We ran r²SCAN on a Zn atom (bonded to 4 O; 2.90 Å from the defect) at an O vacancy with one H 2.2 Å away (charge -1; as H on metal; the missing O was bonded to 4 Zn; the metals nearest to the vacant site are Zn at 1.6 Å, Zn at 1.6 Å, Zn at 1.9 Å, Zn at 2.3 Å and Zn at 3.4 Å) in amorphous indium zinc oxide with an atomic In:Zn ratio of 1:5 (remark: not checked against measurements; a learned potential made the glass; it may ionize in a larger cell; metals trap two of the electrons, and in HSE06 such forms are almost never as stable as charge +1; without the cell's charged background, about 0.2 eV higher per unit of positive charge; with the core hole its sign may differ) and found that its initial-state Zn 1s binding-energy shift (relative to its element's mean in the defect-free film) is 0.13 eV and its initial-state Zn 1s binding-energy shift (relative to the same atom without the defect) is -0.01 eV.
We ran r²SCAN on a Zn atom (bonded to 4 O; 3.56 Å from the defect) at an O vacancy holding two H (charge 0; as two H on metals; the missing O was bonded to 1 Ga and 3 Zn; nearest metals Ga at 1.6 Å, Zn at 2.1 Å, Zn at 2.2 Å, Zn at 3.0 Å and Zn at 3.5 Å) in amorphous gallium zinc oxide with an atomic Ga:Zn ratio of 1:5 (remark: not checked against measurements; a learned potential made the glass; includes a lasting rearrangement of the glass; with the core hole its sign may differ) and found that its initial-state Zn 1s binding-energy shift (relative to its element's mean in the defect-free film) is 0.21 eV and its initial-state Zn 1s binding-energy shift (relative to the same atom without the defect) is 0.03 eV.
We ran r²SCAN on a Zn atom (bonded to 4 O; 2.81 Å from the defect) at an O vacancy holding two H (charge +2; as one H on metal and a hydroxyl; the missing O was bonded to 2 In and 1 Zn; nearest metals Zn at 1.9 Å, In at 2.0 Å, In at 2.0 Å, In at 3.2 Å and Zn at 3.9 Å) in amorphous indium zinc oxide with an atomic In:Zn ratio of 1:2 (remark: not checked against measurements; a learned potential made the glass; without the cell's charged background, about 0.2 eV higher per unit of positive charge; with the core hole its sign may differ) and found that its initial-state Zn 1s binding-energy shift (relative to its element's mean in the defect-free film) is -0.04 eV and its initial-state Zn 1s binding-energy shift (relative to the same atom without the defect) is -0.21 eV.